niobium digermanide in P3212, trigonal, Au_Ge, 1 in every 18 substituted | vdW-DF-cx | average DOS within approximately ±0.4 eV of the Fermi level: 0.352 states/eV per atom
MoV6W in Amm2, orthorhombic, v_V^{×} (site 2 of 4), cell size N_atoms = 32 | PBEsol | average DOS within approximately ±0.4 eV of the Fermi level: 1.273 states/eV per atom
Mn2Ge in I4/mmm | LDA | average DOS within approximately ±0.4 eV of the Fermi level: 1.113 states/eV per atom | spin polarization ratio near the Fermi energy: 11.34 % | maximum spin magnetic moment on a single atom: 2.055 μ_B
BiPd12Zn3 in P4/mmm, tetragonal, Bi_Pd^{×} (site 3 of 5), cell size N_atoms = 32 | r2SCAN | average nearest-neighbor outward relaxation at the defect site: 0.025 angstrom | maximum host-atom displacement: 0.095 angstrom
C4HfMoZr2 in R3m, rhombohedral | PBEsol | average volume per atom: 11.9 Å³ per atom
lutetium fluoride in Pm-3m, cubic, Cl_F, 1 in every 24 substituted | DD-RSH-CAM | computed max. energy gap near E_F: 11.03 eV | computed HOMO-LUMO gap: 11.03 eV
V2Al3 in P4132, (110) surface, 9.4 Å film | r2SCAN+rVV10 | γ_surf: 2.23 J/m^2
HfS2SeSnTe3Zr in Cm, monoclinic | HSE06+D3(BJ) | average volume per atom: 26.3 Å³ per atom
As2Ga5Sb3 in Cm, monoclinic, As_Sb^{×} (site 1 of 3), cell size N_atoms = 30 | PBEsol (remark: doubtful: it relaxed to a cell whose proportions differ from the given one's by over 8%) | average DOS within approximately ±0.4 eV of the Fermi level: 0.043 states/eV per atom
Cd7S2Se6Zn in Pm, monoclinic, Ag_Cd (site 4 of 7), 1 in every 14 substituted | HSE06 | computed max. energy gap near E_F: 1.373 eV | computed HOMO-LUMO gap: 0.000 eV
Al3CoHfNi2Zr2 in Amm2, orthorhombic | BLYP | average volume per atom: 16.4 Å³ per atom
Ti5PtZn2 in I4/mmm, (100) surface, 7.6 Å film | r2SCAN | average DOS within approximately ±0.2 eV of the Fermi level: 1.334 states/eV per atom
CdHg4Se2Te3 in R3m, (11-20) surface, 9.0 Å film | r2SCAN | average nearest-neighbor distance: 2.695 angstrom | height difference between the highest and lowest nuclei in the film: 7.706 angstrom | minimum distance between any two atoms: 2.590 angstrom
Cu2MgSe4Si in Pmn21, orthorhombic, S_Se (site 1 of 3), 1 in every 16 substituted | r2SCAN | ΔE_sub: -0.41 eV
monoclinic nickel tungstate, (010) facet, t_film = 11.2 Å | PBEsol (remark: not the ground state) | IP: 7.15 eV
Ba3Nb2O9Ti in P-3m1, trigonal | PBEsol | average volume per atom: 13.2 Å³ per atom
Sc4Al3N7 in Cm, neutral Al vacancy (site 1 of 3), 42-atom cell | vdW-DF-cx (remark: doubtful) | net spin magnetization integrated over the cell: 1.092 μ_B
MoSe4Zr, free-standing 2D crystal | HSE06 | IP: 6.27 eV
pyrochlore yttrium iridate, S_O (next to 2 Ir), 1 in every 28 substituted | r2SCAN | ΔE_sub: 3.10 eV
IrCo8Ni3 in P3m1 | r2SCAN | lattice constant a: 2.526 angstrom | lattice parameter c: 24.18 angstrom
BaCo2Si2 in I4/mmm, tetragonal, (101) facet, t_film = 11.1 Å | HSE06 | E_vac − E_F: 4.03 eV
CuO2Br, (11-20) film, about 9 Å thick (on the ordered crystal's own axes), with Ag for the outermost Cu | HSE06 | computed electronic band gap: 0.00 eV
Al5NiPt4 in Cmmm, orthorhombic | AM05 | average DOS within approximately ±0.4 eV of the Fermi level: 0.377 states/eV per atom
C2Ge3Si in P1, triclinic | PBEsol | average DOS within approximately ±0.4 eV of the Fermi level: 0.114 states/eV per atom
GeTi2 in P4/nmm, tetragonal, (100) facet, t_film = 11.0 Å | HSEsol | E_vac − E_F: 3.89 eV
CNi6Zn2 in Fm-3m, cubic, (111) facet, t_film = 12.5 Å | r2SCAN | average DOS within approximately ±0.2 eV of the Fermi level: 0.512 states/eV per atom
NbRh in Pmma, orthorhombic, (110) facet, t_film = 5.1 Å | r2SCAN | average DOS within approximately ±0.2 eV of the Fermi level: 0.817 states/eV per atom
LiLuSTe in P3m1, (11-20) surface, 10.2 Å film | r2SCAN+D3(BJ)+SOC | CBM depth below vacuum: 3.01 eV
AuC2SV4 in P-6m2, hexagonal | PBEsol | frequency of the lowest Γ-point optical mode (negative values denote imaginary frequencies): 79.19 cm-1
Au4Cu2Li2Zn in C2/m, monoclinic | r2SCAN | average bond length from Zn to its 12 closest atoms: 2.743 angstrom | average bond length from Li to its 12 closest atoms: 2.768 angstrom
orthorhombic potassium niobate, F_i^{×}, cell size N_atoms = 30 | HSE06 | maximum host-atom displacement: 1.420 angstrom
Cd2HgZn3Se6 in Cm, S substituting for Se (next to 1 Cd, 2 Hg and 1 Zn), 1 in 18 | r2SCAN | lattice constant a: 15.41 angstrom | unit-cell edge length b: 4.142 angstrom | lattice parameter c: 9.978 angstrom | average distance from the impurity site to the 4 nearest atoms: 2.510 angstrom | relative change in volume per atom: -0.743 %